Computed values

According to HSE06, with the vacuum from r2SCAN, Er₂Sr₃O₅Cl₂(001) (space group I4/mmm) (remark: 4f levels left out) has an electron affinity by HSE06 of 2.04 eV and an ionisation energy by HSE06 at the most stable face of 6.90 eV.

At the HSE06, as a correction to r2SCAN level, Sc₄Y₃LaO₁₂(121̄) (space group Pm) shows an electron affinity by HSE06 of 1.07 eV and an ionisation energy by HSE06 of 7.25 eV.